Computed values

We ran DFT-r2SCAN on Cd2BiPSe6 [Cmc21] (remark: doubtful) and found that its hole mass (harmonic mean over directions) is 0.591 m_e.
When C10H8BrN3O2 [P21/m, #11] (under biaxial strain of +1% in the (001) plane) is calculated with r2SCAN+D3(BJ) (remark: doubtful: the k-points may have missed a band edge, or a crossing of bands), the hole mass (harmonic mean over directions) is 4.927 m_e.
We ran DFT (LDA) on carbon dioxide [Pbcn, #60] and found that its hole mass (harmonic mean over directions) is 2.511 m_e.
We ran r2SCAN+D3(BJ)-ATM on C14H22CuN4 [P-1, #2] (under 0.5 GPa pressure) (remark: doubtful: the cell isn't fully relaxed) and found that its hole mass (harmonic mean over directions) is 6.800 m_e and its largest spin moment on one atom is 0.614 μB.
When C7H5Br2NO2 [P-1, #2] (+3% strain along the [001] axis, no transverse cell relaxation) is calculated with r2SCAN+D3(BJ), the hole mass (harmonic mean over directions) is 2.959 m_e.
When BeCd5S2Te4 [P3m1, #156] is calculated with TASK, the hole mass (harmonic mean over directions) is 0.387 m_e.
When SnS2 [Fd-3m] is calculated with GLLB-SC, the hole mass (harmonic mean over directions) is 0.938 m_e.
When Ag2BiO4Sb [C2, #5] (cell parameters taken from K2BiSbO4) is calculated with DFT (LDA), the hole mass (harmonic mean over directions) is 1.141 m_e.
We ran DFT-PBEsol on magnesium sesquicarbide [Pnnm, #58] (remark: doubtful) and found that its hole mass (harmonic mean over directions) is 1.259 m_e.
When C10H6Tl2F4N4 [C2/m] (at 4 GPa) is calculated with HSE06+D3(BJ) (remark: doubtful), the hole mass (harmonic mean over directions) is 2.022 m_e.
When HgPb2S5Sn2 [Cm, #8] (+1.5% (001) biaxial strain, out-of-plane dimension fixed) is calculated with DFT-r2SCAN (remark: doubtful), the hole mass (harmonic mean over directions) is 0.382 m_e.
When K2CuC2O6 [Fdd2] (at 9 GPa) is calculated with r2SCAN+D3(BJ) (remark: doubtful: the result may have an error that comes from the set-up or the analysis), the hole mass (harmonic mean over directions) is 4.607 m_e.